Calculated properties

With RPA, on RPBE's structures, we obtain for a (001)-oriented NTaZr surface (space group P4/nmm) (sites: 2) a RPA adsorption energy of CO of -0.50 eV.
Calculations on Sc24Hf8N32Br (space group Cm) (no spin) with r²SCAN yield a density ρ of 6.66 g cm⁻³, a cohesive energy per atom of 6.67 eV/atom and a density of states at the Fermi level of 0.174 per eV per atom.
As measured, NiO (Fm-3m) has a formation enthalpy of -244 kJ/mol (298 K). Calculations on cubic nickel oxide with r²SCANh yield a formation energy of -1.48 eV/atom.
With HSE06, we obtain for Ga3SiCN3 (space group Pm) an n-type Fermi surface complexity factor Nv*K* from HSE06 of 1, a minimum eigenvalue of the electron effective mass tensor at the HSE06 level of 0.25 mₑ, a largest principal electron effective mass (HSE06) of 0.30 mₑ, a smallest HSE06 direct gap between the first and second conduction bands near the band edge of 1.6 eV, an assured Fermi surface complexity factor for electrons from HSE06 of 1 and an assured electron density-of-states effective mass (HSE06) of 0.27 mₑ.
Calculations on an iron-for-arsenic substitution in As2Mg (space group I4122) with the study of a defect (r²SCAN, along one configuration coordinate) yield a full width at half maximum of the defect emission at 300 K of 0.33 eV and a HR factor of the defect of 19.1.
With r²SCAN, we obtain for Ge4Hf2Ti3 (space group P21/c) a formation energy of -0.82 eV/atom.
Calculations on BCeIr2 (space group P6222) with r²SCAN yield a formation energy of -0.72 eV/atom.
Calculations on AlGa24In7O48 (space group Cm) with B3LYP yield a density ρ of 5.66 g cm⁻³ and an energy above the convex hull of competing phases of 99 meV per atom.